Within HSE06 hybrid DFT, F6 Fe1 Pd1 in R-3, No. 148 is found to have a calculated least direct gap of 2.26 eV.